{"formula": "LiBC2O4F2", "sg": "Cmcm", "case": "neutral carbon vacancy (VC), 40-site supercell, all Δμ = 0 relative to the elemental phases", "xc": "HSE06", "E_f [eV]": 2.55}
{"formula": "Pd6FeW", "sg": "P4/mmm", "case": "neutral tungsten vacancy (VW), 32-site supercell, all Δμ = 0 relative to the elemental phases", "xc": "r2SCAN", "remark": "doubtful: the run may have ended in a false, metastable or unconverged electronic or spin state", "E_f [eV]": -0.60}